{"compound": "Pt2CuAl intermetallic", "space_group": "#123", "method": "HSEsol", "density of electronic states g(E) within roughly 0.2 eV on either side of the Fermi level [states/eV per atom]": 0.163, "average Fermi velocity [10⁵ m/s]": 6.778}
{"compound": "MnScAsO", "space_group": "#129", "system": "-0.5% (001) biaxial strain", "method": "r²SCAN+rVV10", "density of electronic states g(E) within roughly 0.2 eV on either side of the Fermi level [states/eV per atom]": 0.520, "spin polarization near the Fermi level [%]": 28.02, "largest single-site spin moment (m_max) [Bohr magnetons]": 3.323, "E(ε) − E(0) [meV per atom]": 0.399, "mean in-plane stress σ_∥ (positive = tensile) [GPa]": -0.794}
{"compound": "TaNbW2", "space_group": "P2/m", "method": "PBEsol", "density of electronic states g(E) within roughly 0.2 eV on either side of the Fermi level [states/eV per atom]": 0.706, "average Fermi velocity [10⁵ m/s]": 5.732, "G_VRH [GPa]": 82.73, "E_Hill [GPa]": 224.1, "polarization-averaged intraband plasma energy [eV]": 7.691, "orientationally averaged ρλ figure of merit [10⁻¹⁶ Ω m²]": 6.944}
{"compound": "V2Zn5Fe intermetallic", "space_group": "#21", "system": "in the unit cell of V2AlZn5", "method": "r2SCAN", "density of electronic states g(E) within roughly 0.2 eV on either side of the Fermi level [states/eV per atom]": 0.770, "spin polarization near the Fermi level [%]": 18.62, "largest single-site spin moment (m_max) [Bohr magnetons]": 2.891}
{"compound": "NbNi5 intermetallic", "space_group": "#65", "method": "WC", "remark": "doubtful: the average over energy may be far from the value at the Fermi level itself, and can even change the other way", "density of electronic states g(E) within roughly 0.2 eV on either side of the Fermi level [states/eV per atom]": 0.859}
{"compound": "AlGa2PSb2", "space_group": "#119", "method": "LDA", "density of electronic states g(E) within roughly 0.2 eV on either side of the Fermi level [states/eV per atom]": 0.367}
{"compound": "WGeSi", "space_group": "#12", "method": "PBEsol", "density of electronic states g(E) within roughly 0.2 eV on either side of the Fermi level [states/eV per atom]": 0.160, "G_VRH [GPa]": 174.9, "E_Hill [GPa]": 411.4, "orientationally averaged ρλ figure of merit [10⁻¹⁶ Ω m²]": 40.77, "Poisson's ratio (Hill)": 0.176, "polycrystalline longitudinal sound velocity [km/s]": 6.316}
{"compound": "ordered PbSi0.5Ge1.5", "space_group": "#8", "system": "in the unit cell of Sn2SiGe3", "method": "PBEsol+SOC", "density of electronic states g(E) within roughly 0.2 eV on either side of the Fermi level [states/eV per atom]": 0.093}
{"compound": "lanthanum iron germanide LaFe2Ge2", "space_group": "#139", "method": "rev-vdW-DF2", "density of electronic states g(E) within roughly 0.2 eV on either side of the Fermi level [states/eV per atom]": 0.881}
{"compound": "TiMo2Pt2Al3 intermetallic", "space_group": "#99", "method": "r²SCAN-L", "density of electronic states g(E) within roughly 0.2 eV on either side of the Fermi level [states/eV per atom]": 0.537}
{"compound": "manganese copper antimonide MnCu2Sb", "space_group": "#225", "method": "r2SCAN", "density of electronic states g(E) within roughly 0.2 eV on either side of the Fermi level [states/eV per atom]": 0.413, "average Fermi velocity [10⁵ m/s]": 5.166, "spin polarization near the Fermi level [%]": -21.28, "largest single-site spin moment (m_max) [Bohr magnetons]": 4.095}
{"compound": "Cs2VI3F", "space_group": "Immm", "system": "+3% uniaxial strain along [010]", "method": "LDA", "density of electronic states g(E) within roughly 0.2 eV on either side of the Fermi level [states/eV per atom]": 0.461, "spin polarization near the Fermi level [%]": 100, "largest single-site spin moment (m_max) [Bohr magnetons]": 2.618}
{"compound": "Ag3Au5 intermetallic", "space_group": "#38", "method": "r2SCAN", "density of electronic states g(E) within roughly 0.2 eV on either side of the Fermi level [states/eV per atom]": 0.282}
{"compound": "Ti3Zn2Ga", "space_group": "P4/mmm", "system": "-1.5% biaxial strain in the (001) plane", "method": "r²SCAN+SOC", "density of electronic states g(E) within roughly 0.2 eV on either side of the Fermi level [states/eV per atom]": 0.897, "E(ε) − E(0) [meV per atom]": 2.817, "mean in-plane stress σ_∥ (positive = tensile) [GPa]": -2.099}
{"compound": "SrCaAg2Ni2Si4", "space_group": "C222", "method": "r2SCAN", "density of electronic states g(E) within roughly 0.2 eV on either side of the Fermi level [states/eV per atom]": 0.491}
{"compound": "InAgGe2O6", "space_group": "#146", "method": "r2SCAN", "density of electronic states g(E) within roughly 0.2 eV on either side of the Fermi level [states/eV per atom]": 0.181}
{"compound": "Sc4PdNi2Cu", "space_group": "R-3m", "system": "+1% biaxial strain in the (10-10) plane, other dimensions held", "method": "GAM", "density of electronic states g(E) within roughly 0.2 eV on either side of the Fermi level [states/eV per atom]": 0.766, "E(ε) − E(0) [meV per atom]": 1.924, "mean in-plane stress σ_∥ (positive = tensile) [GPa]": 2.060}
{"compound": "MnB", "space_group": "Cmcm", "method": "r2SCAN", "density of electronic states g(E) within roughly 0.2 eV on either side of the Fermi level [states/eV per atom]": 0.317, "average Fermi velocity [10⁵ m/s]": 3.356, "spin polarization near the Fermi level [%]": 10.35, "largest single-site spin moment (m_max) [Bohr magnetons]": 2.231}
{"compound": "Sn3MnO", "space_group": "Pm-3m", "method": "HSE06", "density of electronic states g(E) within roughly 0.2 eV on either side of the Fermi level [states/eV per atom]": 0.376, "spin polarization near the Fermi level [%]": -8.66, "largest single-site spin moment (m_max) [Bohr magnetons]": 4.804}
{"compound": "titanium molybdenum phosphide TiMoP2", "space_group": "#164", "method": "optB88-vdW", "density of electronic states g(E) within roughly 0.2 eV on either side of the Fermi level [states/eV per atom]": 0.515, "average Fermi velocity [10⁵ m/s]": 2.967}
{"compound": "TeS", "space_group": "P63mc", "method": "LDA", "density of electronic states g(E) within roughly 0.2 eV on either side of the Fermi level [states/eV per atom]": 0.410, "average Fermi velocity [10⁵ m/s]": 2.887}
{"compound": "Cd2AuAg intermetallic", "space_group": "#225", "method": "r2SCAN", "density of electronic states g(E) within roughly 0.2 eV on either side of the Fermi level [states/eV per atom]": 0.240, "average Fermi velocity [10⁵ m/s]": 15.07, "polarization-averaged intraband plasma energy [eV]": 8.777, "orientationally averaged ρλ figure of merit [10⁻¹⁶ Ω m²]": 9.676}
{"compound": "MgHfZnGa intermetallic", "space_group": "#47", "system": "+1.5% (010) biaxial strain", "method": "PBEsol", "density of electronic states g(E) within roughly 0.2 eV on either side of the Fermi level [states/eV per atom]": 0.339, "average Fermi velocity [10⁵ m/s]": 6.225, "E(ε) − E(0) [meV per atom]": 4.260, "mean in-plane stress σ_∥ (positive = tensile) [GPa]": 2.595}
{"compound": "SrPdAg4", "space_group": "P-6m2", "method": "r2SCAN", "density of electronic states g(E) within roughly 0.2 eV on either side of the Fermi level [states/eV per atom]": 0.289}